## HfSn₂SiO₈ in I-4m2, neutral V(Si), supercell size: 48 atoms, reference: pure elements
r2SCAN-L results
remark: doubtful: it includes the strain energy of another functional's geometry
E_f: 12.67 eV

## Cd₆ZnSe₃Te₄ in P1, neutral Se(Te) (site 2 of 4), supercell size: 28 atoms, reference: pure elements
GGA-PBEsol results
E_f: -0.39 eV

## CaPtGeSi2 in I4mm, (100) surface, 6.4 Å film
MGGAC results
remark: doubtful
density of states within about 0.2 eV of the Fermi energy: 0.384 states/eV per atom

## Pt-Cu compound Pt₇Cu₅ in C2/m, (010)-oriented surface, d_slab = 8.1 Å
r2SCAN meta-GGA results
density of states within about 0.2 eV of the Fermi energy: 1.107 states/eV per atom

## Pd-In-Bi compound Pd₈In₂Bi in P4/mmm, neutral Biᵢ, supercell size: 33 atoms, reference: pure elements
GGA-PBEsol results
E_f: 1.15 eV

## Ta-Mn-Rh compound Ta₅Mn₄Rh in P4/mmm, (110)-oriented surface, d_slab = 8.5 Å
MACE-MPA-0 (machine-learned potential) results
specific surface energy: 2.31 J m-2

## Mg-Pt-Pd compound MgPt₅Pd₂ in I4/mmm
r2SCAN meta-GGA results
a-axis lattice constant: 3.910 angstrom
unit-cell parameter c: 15.81 angstrom
D_calc: 16.66 g/cc
nearest-neighbor distance averaged over all atoms: 2.758 angstrom
minimum interatomic distance: 2.758 angstrom

## Al₂BP₂As in I-4m2
r2SCAN meta-GGA results
a-axis lattice constant: 3.654 angstrom
unit-cell parameter c: 16.24 angstrom
D_calc: 3.087 g/cc
nearest-neighbor distance averaged over all atoms: 2.236 angstrom
minimum interatomic distance: 2.121 angstrom

## Ba2Ga7Sn in P-4m2, neutral Ga interstitial, 30-atom cell, from the pure elements
MACE-MPA-0 (machine-learned potential) results
E_f: 1.86 eV

## La6ZrO12 in R-3, neutral Zr-on-La antisite, 38-atom cell, from the pure elements
DFT-LDA results
remark: doubtful: it includes the strain energy of another functional's geometry
E_f: -1.99 eV

## La-Pd-Al compound La₂PdAl₆, film with its surfaces parallel to the (10-10) planes, thickness: approx. 10 Å, indexing: ordered cell, substitution: Zn for outermost Al
HSE06 hybrid DFT results
computed E_gap: 0.00 eV

## Sb₂Se₂Te in R-3m, Si(Te), 1/7 substitution
PBEsol+D3 results
computed largest spacing between adjacent energy levels near the Fermi level: 0.343 eV
computed energy gap between occupied and unoccupied states: 0.000 eV

## FePb₂C₆N₆ in P-3
rVV10 results
volume per atom: 16.3 Å³ per atom

## LaCuO₃ (lanthanum copper oxide) in Imma, neutral V(O) (6-fold site), supercell size: 40 atoms, reference: pure elements
MACE-MPA-0 (machine-learned potential) results
E_f: 1.39 eV

## TiNi4 in I4/m, (110) surface, 15.9 Å film
GGA-PBEsol results
work function φ: 4.56 eV

## Mg-Ta-Ru-Ir compound MgTaRuIr in F-43m, (110)-oriented surface, d_slab = 15.4 Å
r2SCAN+D3(BJ)-ATM+SOC results
remark: doubtful: it includes the strain energy of another functional's geometry
specific surface energy: 2.93 J m-2

## TaWMoSi₆ (tantalum tungsten molybdenum silicide) in I4mm, neutral V(Si) (next to 4 Mo, 5 Si and 1 W), supercell size: 36 atoms, reference: pure elements
r2SCAN-L results
remark: doubtful: it includes the strain energy of another functional's geometry
E_f: 2.50 eV

## In₂Ga₆As₅Sb₃ in P3m1, Sn(Sb) (next to 1 Ga and 3 In), 1/9 substitution
SG4 results
remark: doubtful: it includes the strain energy of another functional's geometry
substitution energy E_sub: 0.23 eV

## CdHg4S2Se3 in I-4m2, (100) surface, 6.4 Å film
HSE06 hybrid DFT results
E_vac − E_CBM: 4.32 eV

## La-Co-Sn compound La₃Co₂Sn₇ in P2/m, neutral Sn(Co), supercell size: 24 atoms
r2SCAN+rVV10 results
density of states within about 0.4 eV of the Fermi energy: 0.463 states/eV per atom

## HgSe in Pmmn, (100) surface, 10.8 Å film
HSE06 hybrid DFT results
computed E_gap: 1.25 eV
measured: bulk HgSe (F-43m): band gap = 0.0 eV (zero-gap material)

## Sr₉In₃O₂ (strontium indium oxide) in P-3m1, Ba(Sr) (12-fold site), 1/18 substitution
HSE06 hybrid DFT results
density of states within about 0.4 eV of the Fermi energy: 0.669 states/eV per atom

## HgZn2Te3 in Pm, neutral Zn vacancy (site 3 of 4), 24-atom cell, from the pure elements
SevenNet-l3i5 (machine-learned potential) results
E_f: 1.32 eV

## Bi2Si3O9 in P63/m
HSE06 hybrid DFT results
a-axis lattice constant: 6.870 angstrom
unit-cell parameter c: 9.617 angstrom